We ran r2SCAN+rVV10 on one Kr atom in amorphous AlN (at one cell's lowest site, centred 0.85 Å from the nearest atom of the undisturbed glass, closest contact Kr to Al 2.40 Å, at rest) (remark: a learned potential made the glass; bonds of the glass change) and found that its highest harmonic vibrational wavenumber of the guest in the rigid glass is 240 cm-1, its 2nd highest harmonic vibrational wavenumber of the guest in the rigid glass is 180 cm-1 and its 3rd highest harmonic frequency of the guest (host atoms fixed) is 130 cm-1.
When atomic Ru adsorbed on Ru(0001) precovered with 11.8 O per nm² (1.02 nm² cell) is calculated with r2SCAN+rVV10//rev-vdW-DF2 (remark: the same calculation in rev-vdW-DF2 missed its lab check on clean surfaces), the formation energy with solid elemental Ru as reference is 2.03 eV and the change in adsorption energy relative to the clean surface (positive = weaker binding) is 0.66 eV.
When the gas-phase reaction WO2Br2 + H2 → WO2HBr + HBr is calculated with PBE0-D3(BJ) (remark: not checked against measurements), the heat of reaction at 298 K (ΔH, negative if exothermic) is 121.0 kJ mol⁻¹ and the ΔS(298 K, 1 bar) for the reaction is 36 J/(mol K).
When off-center O_Si in NiSi [Pnma] is calculated with LAK + defect scattering theory (remark: not checked against measurements), the Δρ_0,avg/c in the dilute limit is 31.9 μΩ cm per at.%.